At the GGA-PBEsol level, TaMnPt2 (space group I4/mmm) shows an electronic DOS in a window of about ±0.2 eV centered on the Fermi energy of 0.570 states/eV per atom, a Fermi velocity averaged over the Fermi surface of 4.803 10⁵ m/s, a DOS spin polarization near E$_{F}$ of -20.26 %, an arithmetic mean of the Voigt and Reuss shear moduli of 124.9 GPa, an E$_{Hill}$ of 321.3 GPa and a C$_{11}$ of 336.1 GPa.

At the GGA-PBEsol level, the AuY (100) surface (space group Cmcm, no. 63) (film thickness 9.2 Å) shows a specific surface energy of 1.24 J/m².

According to PBEsol+D3(BJ), the wurtzite-derived Mg$_{2}$N$_{3}$Sb (110) surface (film thickness 15.4 Å) has an electron affinity of 3.96 eV.

According to r²SCAN, the (100) surface of Ni5Ge (space group C2/m) (11.0 Å film) has a specific surface energy of 2.32 J/m².

At the HSE level, neutral Sc$_{\mathrm{Sb}}$ in As$_{3}$Sb$_{2}$Sc$_{6}$Te (space group C2/m, no. 12) (36 atoms/cell) shows an electronic DOS in a window of about ±0.4 eV centered on the Fermi energy of 0.363 states/eV per atom.

At the rev-vdW-DF2 level, a freestanding sheet of ordered In$_{0.5}$Ga$_{0.5}$Se (space group P3m1, no. 156) (3L) (remark: doubtful) shows a valence band maximum below the vacuum level of 5.51 eV.

At the r²SCAN level, neutral V$_{\mathrm{Al}}$ (8-fold site) in Al$_{3}$NiRh$_{2}$ (space group P4/mmm, no. 123) (24-atom host supercell, chemical potentials taken from the elemental phases) shows an E$_{form}$ of 2.69 eV.

According to r²SCAN, Pb$_{\mathrm{Cu}}$ in BaCuS$_{3}$Y (space group Cmcm, no. 63) (1 out of 6) has a calculated widest gap in the density of states around E$_{F}$ of 1.333 eV and a calculated gap between the highest occupied and lowest unoccupied levels of 0.000 eV.

At the r²SCAN level, the CoK$_{2}$Pd$_{2}$S$_{4}$ (110) surface (space group Fmmm, no. 69) (film thickness 7.9 Å) shows an E$_{vac}$ − E$_{F}$ of 4.53 eV.

According to r²SCAN, the IrSi (010) surface (space group P2$_{1}$/c, no. 14) (film thickness 6.8 Å) has an average nearest-neighbor distance ⟨d$_{NN}$⟩ of 2.368 Å, a slab thickness between the outermost nuclei of 5.087 Å and a minimum nearest-neighbour distance of 2.303 Å.

At the HSE level, the (11-20) surface of KLuO2 (space group P63/mmc) (5.0 Å film) shows an average nearest-neighbor distance ⟨d$_{NN}$⟩ of 2.233 Å, a slab thickness between the outermost nuclei of 4.644 Å and a minimum nearest-neighbour distance of 2.103 Å.

At the SevenNet-0 (machine-learned potential) level, PbTa$_{8}$ (space group I4/mmm, no. 139) shows a formation energy of 0.11 eV per atom.

According to HSE06+D3(BJ), a sheet of PdNb2Te6 (space group C2/m) (2 layers) has an E$_{vac}$ − E$_{F}$ of 4.88 eV.

According to GGA-PBEsol, the IrMgZn (110) surface (space group I4mm, no. 107) (film thickness 17.8 Å) has an electronic DOS in a window of about ±0.2 eV centered on the Fermi energy of 0.399 states/eV per atom.

According to r2SCAN+D4, a neutral B vacancy in KBO2 (space group R-3c) (48-atom cell) has a total magnetization of the cell of 1 μB and a largest local magnetic moment (spin contribution) of 0.394 μB.

According to PET-OMat-S (machine-learned potential), the Ba$_{2}$Ge$_{6}$Sr (100) surface (space group Immm, no. 71) (film thickness 7.0 Å) has a specific surface energy of 0.54 J/m².